Computed values

| Compound | Case | Functional | Remark | Result |
|---|---|---|---|---|
| surface step CH₂CCH* + O* → CHCCH* + OH* on the (100) face of rhodium | - | rev-vdW-DF2 | - | stretched C-H bond length in the TS geometry (bond breaking) 1.47 Å; d(H–O) at the transition state for the incipient bond 1.14 Å; absolute value of the transition-state imaginary frequency, frozen slab 1015 cm-1; net charge on the adsorbate at the saddle point (Bader partitioning) -0.92 e; ZPVE correction to the forward barrier height -0.14 eV |
| transfer of one H atom from adsorbed Cp to the Pt(111) surface to leave adsorbed cyclo[CCHCHCHCH] | - | rev-vdW-DF2 | - | stretched C-H bond length in the TS geometry (bond breaking) 1.68 Å; absolute value of the transition-state imaginary frequency, frozen slab 812 cm-1; net charge on the adsorbate at the saddle point (Bader partitioning) 0.11 e; ZPVE correction to the forward barrier height -0.17 eV |
| reaction Ir(C2H4)2(Cp)* → Ir(cyclo[CCHCHCHCH])(C2H4)2* + H* on Ir(111) precovered with 5.6 NH per nm² | 1.61 nm² cell | rev-vdW-DF2 | counts from the reactant's rearranged layer; the search may have missed a lower arrangement of the layer | stretched C-H bond length in the TS geometry (bond breaking) 1.47 Å; absolute value of the transition-state imaginary frequency, frozen slab 705 cm-1; net charge on the adsorbate at the saddle point (Bader partitioning) -0.09 e; ZPVE correction to the forward barrier height -0.18 eV |